Simulation summary

Task: estimate the SevenNet-0 (machine-learned potential) result for a neutral Si vacancy (site 2 of 7) in triclinic ordered Si3.5Ge1.5C2 (P1, No. 1) (28-atom cell, μ_i = μ_i(pure element)) (remark: doubtful: it relaxed to a cell whose proportions differ from the given one's by over 8%).
Answer: defect formation enthalpy ΔH_f 0.1 eV

Q: What does rev-vdW-DF2 give for neutral H at an interstitial site in orthorhombic hafnium platinum germanide HfPtGe (Pnma, No. 62) (24-atom cell, μ_i = μ_i(pure element)) (remark: doubtful: it includes the strain energy of another functional's geometry)?
A: The defect formation enthalpy ΔH_f is 0.6 eV.

Task: estimate the TM result for a neutral C interstitial in HfZrZn2 (P4/mmm) (32-atom cell, from the pure elements) (remark: doubtful: it includes the strain energy of another functional's geometry).
Answer: defect formation enthalpy ΔH_f 0.1 eV

Q: What does PBEsol give for a neutral Li vacancy in tetragonal lithium strontium silver oxide LiSr2AgO4 (P4/mmm, No. 123) (32-atom cell, μ_i = μ_i(pure element))?
A: The defect formation enthalpy ΔH_f is 3.8 eV.

Q: What does r2SCAN give for a neutral Ag vacancy (site 4 of 7) in orthorhombic intermetallic AuAg12Sn3 (Amm2, No. 38) (32-atom cell, μ_i = μ_i(pure element))?
A: The defect formation enthalpy ΔH_f is 0.4 eV.

Task: estimate the r2SCAN result for neutral Ga on the Cr site in tetragonal intermetallic CrGa3 (P4_2/mnm, No. 136) (supercell size: 32 atoms, chemical potential limit: Ga-rich).
Answer: defect formation enthalpy ΔH_f 1.8 eV

Task: estimate the r²SCAN+D3(BJ)-ATM+SOC result for a neutral Sc vacancy (site 2 of 2) in Sc3Pd12Sb (P4/mmm) (32-atom cell, from the pure elements) (remark: doubtful: it includes the strain energy of another functional's geometry).
Answer: defect formation enthalpy ΔH_f 5.2 eV

Task: estimate the rMS-RPBEl result for a neutral Cu vacancy (site 1 of 3) in tetragonal intermetallic CoNiCu3Al5 (P4mm, No. 99) (40-atom cell, μ_i = μ_i(pure element)) (remark: doubtful: it includes the strain energy of another functional's geometry).
Answer: defect formation enthalpy ΔH_f 0.5 eV

Task: estimate the PBEsol result for a neutral O vacancy (3-fold site) in monoclinic KH3O2 (P2_1/c, No. 14) (24-atom cell, μ_i = μ_i(pure element)).
Answer: defect formation enthalpy ΔH_f 3.9 eV

Task: estimate the LDA result for neutral Cu on the Nb site (3-fold site) in trigonal CuNb2CS2 (P3m1, No. 156) (24-atom cell, μ_i = μ_i(pure element)).
Answer: defect formation enthalpy ΔH_f 3.6 eV

Q: What does r²SCAN+D4 give for a neutral Al vacancy (site 2 of 4) in monoclinic Al4Ga4N7P (Cm, No. 8) (32-atom cell, μ_i = μ_i(pure element)) (remark: doubtful: it includes the strain energy of another functional's geometry)?
A: The defect formation enthalpy ΔH_f is 3.4 eV.

Task: estimate the r²SCAN+D3(BJ) result for a neutral O vacancy (next to 1 Al) in trigonal cadmium aluminum tin oxide CdAl2SnO6 (P-3m1, No. 164) (30-atom cell, μ_i = μ_i(pure element)).
Answer: defect formation enthalpy ΔH_f 2.9 eV